Simulation summary

r2SCAN ΔSCF on r2SCAN+rVV10 geometries predicts that a surface Al atom (bonded to 5 O; 1.5 Å below the adsorbate-free surface's top heavy atom) beside intact adsorbed hexafluoroacetylacetone (enol) on bare (0001) surface of α-Al2O3 (areal coverage of 0.73 per square nanometer) (remark: its lab check passed, but had no case like this; at best metastable, as a reacted form is lower; a bond of the surface opens) has a binding energy offset of the aluminum 2p3/2 photoemission peak from the substrate's own peak of 0.28 eV, an Al 2p3/2 initial-state shift vs. the substrate line of 0.15 eV and an Al 2p3/2 final-state shift vs. the substrate line of 0.13 eV.